Calculated properties

At the transition-state theory on rev-vdW-DF2//r²SCAN+rVV10 (no better than guessing on published processes) level, the initial uptake of tetrakis(dimethylamido)hafnium after the inhibitor trimethoxy(phenyl)silane (100 Pa; a full layer wherever it stays) on pristine W(110) compared with an amorphous Si3N4 surface carrying 4.3 NH2 and 4.3 NH groups per nm² (10 Pa precursor partial pressure) (remark: this method missed its lab check on sticking probabilities; first steps on ideal surfaces, not a film's selectivity; one patch of a glass that a learned potential made; the slab has a lower form; this approach missed its lab check on selectivity; uptake on W(110) may be too high) shows a lg of the substrate-to-substrate uptake rate ratio, W(110) divided by Si3N4, T = 150 °C of -5.4, a lg of the substrate-to-substrate uptake rate ratio, W(110) divided by Si3N4, T = 250 °C of -4.4 and a lg of the substrate-to-substrate uptake rate ratio, W(110) divided by Si3N4, T = 350 °C of -3.7.